derived from AMSET without the carriers' screening of phonons (r²SCAN's bands fitted to HSE06's, with spin-orbit coupling), and from the phonons' Boltzmann equation (r²SCAN+rVV10) predicts that YKTe₂ [R3̄m] has a peak n-type ZT at 900 K with the lattice thermal conductivity scaled from 300 K of 0.72. derived from AMSET without the carriers' screening of phonons (r²SCAN's bands fitted to HSE06's, with spin-orbit coupling), and from the phonons' Boltzmann equation (r²SCAN+rVV10) gives CdBi₂O₂Se₂ [P4̄m2] (temperature: 300) a peak n-type ZT at 900 K with the lattice thermal conductivity scaled from 300 K of 0.764. derived from AMSET without the carriers' screening of phonons (r²SCAN's bands fitted to HSE06's, with spin-orbit coupling), and from the phonons' Boltzmann equation (r²SCAN+rVV10) predicts that BiRbS₂ [R3̄m] has a peak n-type ZT at 900 K with the lattice thermal conductivity scaled from 300 K of 0.344. derived from AMSET without the carriers' screening of phonons (r²SCAN's bands fitted to HSE06's, with spin-orbit coupling), and from the phonons' Boltzmann equation (r²SCAN+rVV10) gives ZnSrBaP₂ [Cmc2₁] a peak n-type ZT at 900 K with the lattice thermal conductivity scaled from 300 K of 0.76. derived from AMSET without the carriers' screening of phonons (r²SCAN's bands fitted to HSE06's, with spin-orbit coupling), and from the phonons' Boltzmann equation (r²SCAN) gives LaCN₂F [Cmcm] a peak n-type ZT at 900 K with the lattice thermal conductivity scaled from 300 K of 0.161. derived from AMSET without the carriers' screening of phonons (r²SCAN's bands fitted to HSE06's, with spin-orbit coupling), and from the phonons' Boltzmann equation (r²SCAN) predicts that chalcopyrite magnesium germanium diphosphide has a peak n-type ZT at 900 K with the lattice thermal conductivity scaled from 300 K of 0.355. derived from AMSET without the carriers' screening of phonons (r²SCAN's bands fitted to HSE06's, with spin-orbit coupling), and from the phonons' Boltzmann equation (r²SCAN+U) gives Cu₂Sr₄O₇ [P2₁/c] a peak n-type ZT at 900 K with the lattice thermal conductivity scaled from 300 K of 0.0372. derived from AMSET without the carriers' screening of phonons (r²SCAN's bands fitted to HSE06's, with spin-orbit coupling), and from the phonons' Boltzmann equation (r²SCAN) predicts that chernovite (yttrium orthoarsenate) has a peak n-type ZT at 900 K with the lattice thermal conductivity scaled from 300 K of 0.0407. derived from AMSET without the carriers' screening of phonons (r²SCAN's bands fitted to HSE06's, with spin-orbit coupling), and from the phonons' Boltzmann equation (r²SCAN+U) predicts that CaWO4 [I41/a] has a peak n-type ZT at 900 K with the lattice thermal conductivity scaled from 300 K of 0.0973. derived from AMSET without the carriers' screening of phonons (r²SCAN's bands fitted to HSE06's, with spin-orbit coupling), and from the phonons' Boltzmann equation (r²SCAN+rVV10) gives BiSrO₂Cl [Cmcm] a peak n-type ZT at 900 K with the lattice thermal conductivity scaled from 300 K of 0.263. derived from AMSET without the carriers' screening of phonons (r²SCAN's bands fitted to HSE06's, with spin-orbit coupling), and from the phonons' Boltzmann equation (r²SCAN+rVV10) predicts that B₂AsP [I4̄2d] has a peak n-type ZT at 900 K with the lattice thermal conductivity scaled from 300 K of 0.137. derived from AMSET without the carriers' screening of phonons (r²SCAN's bands fitted to HSE06's, with spin-orbit coupling), and from the phonons' Boltzmann equation (r²SCAN+rVV10) gives Bi₃LaTe₆ [P2₁/m] a peak n-type ZT at 900 K with the lattice thermal conductivity scaled from 300 K of 0.641.